Simulation summary

Mg2SrN2 (space group P-3m1, #164), (11-20)-oriented surface, 5.5 Å slab by rSCAN → VBM depth below vacuum 3.44 eV
ScInN2 (space group P4/mmm), (110) surface, 6.8 Å film by PBEsol → WF 3.90 eV
ZnLaSbO, slab cut parallel to the (100) plane, about 8 Å thick, orientation given in the ordered crystal's axes, with arsenic in place of the outermost antimony by WC → EA 2.16 eV
LiAg3Be4P4 (space group I4mm) by PET-OMat-S (machine-learned potential) → mean atomic volume 14.2 Å3/atom
NbWS3Se, sheet by r2SCAN → WF 6.03 eV
Ti3TaSi3Ge (space group Pmm2, #25), Ta_Ge^× defect, 32-atom simulation cell by PBE → mean density of states in a window of roughly ±0.4 eV centred on E_F 0.673 states/eV per atom
MgCd2ZnS2O2 (space group Amm2), Cl substituting for S (next to 2 Zn), 1 in 8 by PET-OMat-S (machine-learned potential) → substitutional energy -0.08 eV
SnSiGe2O8 (space group P-1, #2) by PBE → density ρ 6.282 g/cm^3, mean distance to the closest neighbouring atom 1.860 Å, unit-cell parameter a 4.794 Å, lattice parameter b 4.821 Å, c 4.836 Å, average distance d_avg from Sn to the 6 nearest atoms 2.162 Å
Bi2Ag2KCs3 (space group Pm, #6) by SevenNet-0 (machine-learned potential) (remark: doubtful: it relaxed to a cell whose proportions differ from the given one's by over 8%) → isotropic aggregate V_S 0.932 km s⁻¹, Debye temperature from elastic constants 88.28 K
TiVTe4 (space group P2/m), sheet, 1 layer by PBE+D3(BJ) → mean density of states in a window of roughly ±0.2 eV centred on E_F 0.558 states/eV per atom, spin polarization P close to the Fermi level 30.29 %, max. atomic spin moment m_s 1.287 μB
YScO3 (space group P3m1), (11-20) surface, 7.1 Å film by MS2 → calculated direct band gap 3.370 eV
ZnSiO3 (zinc metasilicate) (space group Cm, #8), Si_Zn^× defect (site 2 of 2), 30-atom simulation cell by HSE06@PBE → calculated widest band gap in the vicinity of the Fermi level 3.325 eV, calculated HOMO-LUMO energy gap ΔE_HL 3.325 eV
Pt7PdGeSi7 (space group Pm), neutral Pt vacancy (site 5 of 7), 32-atom cell by PBE → mean density of states in a window of roughly ±0.4 eV centred on E_F 0.250 states/eV per atom
NbSeTe (space group P63mc) by PBE+D3(BJ) → mean density of states in a window of roughly ±0.2 eV centred on E_F 0.994 states/eV per atom
ordered In0.25Ga0.75P (space group Cm, #8) by PBE+D3(BJ) (remark: doubtful: it includes the strain energy of another functional's geometry) → formation energy per atom -0.33 eV atom⁻¹
GeFe2O4 (space group Fd-3m), neutral Fe vacancy, 28-atom cell by PBEsol → average outward displacement of the defect's nearest neighbors 0.092 Å, largest displacement magnitude among host-lattice atoms 0.188 Å
CdMnTe2 (space group Pmn21), (100) surface, 6.9 Å film by PBE (remark: not the ground state) → VBM depth below vacuum 4.81 eV
ThCr2Si2-type BaPd2As2 (space group I4/mmm), K substituting for Ba, 1 in 5 by r2SCAN → unit-cell parameter a 4.481 Å, c 10.55 Å, ⟨d⟩ from the doped site to its 18 NNs 3.515 Å, atomic volume change ΔΩ/Ω_0 -0.459 %
Zr4C3N (space group Pm-3m, #221) by PBE → mean density of states in a window of roughly ±0.4 eV centred on E_F 0.203 states/eV per atom, mixing energy relative to ZrN and ZrC in the Fm-3m structure -42.94 meV per atom
GaInNAs (space group P3m1, #156), (11-20)-oriented surface, 5.6 Å slab by optB86b-vdW (remark: doubtful: it includes the strain energy of another functional's geometry) → E_surf 0.78 J/m2
rock-salt BaSe (space group Fm-3m), (001) surface, 6.6 Å film by WC → calculated direct band gap 2.090 eV; vs experiment: bulk BaSe (NaCl structure, Fm-3m): smallest direct gap 3.66 eV (2 K, at X)
ThSb (thorium monoantimonide), slab cut parallel to the (001) plane, approximately 13 Å thick, with As on the outermost Sb sites by r²SCAN+rVV10 → mean density of states in a window of roughly ±0.2 eV centred on E_F 0.744 states/eV per atom
GeC (germanium carbide) (space group R-3m, #166), (11-20)-oriented surface, 6.5 Å slab by PBE → WF 4.63 eV
BiSb3Se2Te4 (space group Cm), sheet, 1 layer by PBE+D3 → calculated direct band gap 0.992 eV